DFT results

Calculations on a surface Ta atom (bonded to 5 N, and to 2 F and W of the adsorbate; level with the adsorbate-free surface's top heavy atom) beside intact adsorbed WF6 on bare cubic TaN(100), distorted (coverage 0.65 per nm²) with r²SCAN on r²SCAN+rVV10 geometries (remark: the thin slab distorts; the surface is metastable, as it has a lower form; a lower magnetic state wasn't used; a bond of the surface opens) yield a Bader charge of Ta (ground state) of 2.14 e and a Bader charge of Ta (with the core hole, counting its charge) of 1.73 e.